Calculated properties

Task: estimate the r2SCAN shifted to the HSE06 gap result for monoclinic TbEr2YN4 (P2/m, no. 10).
Answer: refractive index at long wavelengths 3.02, electronic permittivity 9.10, refractive index at 589 nm 2.96, birefringence at long wavelengths 0.005, birefringence at 589 nm 0.002 and onset of direct absorption at 1 per μm 1.29 eV

Q: What does r2SCAN+U give for tetragonal Sr2NiNbO6 (I4/m, no. 87)?
A: The resistivity times mean free path along worst axis is 72.6 ×10⁻¹⁶ Ω m² and the spin polarisation of current is 100 %.

Task: estimate the HSE06 result for Rb2SrCeTe4 (P2/m).
Answer: calculated least direct gap 1.41 eV, calculated band gap with spin-orbit coupling 0.89 eV and calculated least direct gap with spin-orbit coupling 1.13 eV

Task: estimate the r2SCAN result for tetragonal La2Ir3AuGe4 (P-4m2, no. 115) (remark: elastically unstable).
Answer: density 11.6 g/cm³

Task: estimate the r2SCAN result for orthorhombic ScHfIr (Pnma, no. 62).
Answer: elastic constant (C11) 153 GPa, elastic constant (C12) 96.4 GPa, elastic constant (C13) 98.0 GPa, elastic constant (C22) 197 GPa, elastic constant (C23) 115 GPa and elastic constant (C33) 203 GPa

Task: estimate the r2SCAN result for tetragonal Ti5Mn4Ru (P4/mmm, no. 123).
Answer: log moment slope with log volume 5.53 and hydrostatic bulk modulus 88.5 GPa

Task: estimate the r2SCAN result for tetragonal Hf3Co2Pd (P4/mmm, no. 123).
Answer: sizes of spin moments (with spin-orbit coupling, Hf) 0.12 μB and sizes of spin moments (with spin-orbit coupling, Co) 1.49 μB

Q: What does r2SCAN+rVV10 give for rhombohedral K4BeAs2 (R-3m, no. 166)?
A: The elastic constant (C11) is 33.2 GPa, the elastic constant (C12) is 11.4 GPa, the elastic constant (C13) is 7.4 GPa, the elastic constant (C33) is 47.4 GPa, the elastic constant (C44) is 4.0 GPa and the elastic constant (C14) is 1.4 GPa.